When MgZnY4O8 [F-43m] is calculated with MACE-MPA-0 (machine-learned potential), the transverse speed of sound in a polycrystal is 3.615 km/s and the elastic Debye temperature is 490.7 K.

We ran SevenNet-l3i5 (machine-learned potential) on ordered In0.2Al0.8P0.6As0.4 [Imm2] (-1.2% biaxial strain in the (001) plane) (remark: without LO-TO splitting) and found that its top optical phonon is 425 cm⁻¹.